Calculated properties

C trapped at a vacancy of Rh in RhSi in Pnma (C next to 4 Si and 1 Rh, host Si displaced off the lattice sites) was studied in r2SCAN (remark: not checked against measurements), where its binding energy of interstitial carbon to the vacancy excluding ZPE (positive for attraction) equals 1.75 eV and its E$_{bind}$(C_i–vacancy) incl. ZPE (attraction positive) equals 1.75 eV.
The bound C–vacancy pair, with the vacancy on the O site, in tetragonal ruthenium dioxide in P4$_2$/mnm (C next to 3 Ru) was studied in r2SCAN (remark: not checked against measurements; run without spin, though r2SCAN would give the crystal moments), where its binding energy of interstitial carbon to the vacancy excluding ZPE (positive for attraction) equals 2.62 eV and its E$_{bind}$(C_i–vacancy) incl. ZPE (attraction positive) equals 2.68 eV.